Calculated properties

K3TaO8 (I-42m), +0.75% biaxial strain in the (001) plane / LDA / m$_{e}$*: 1.46 m₀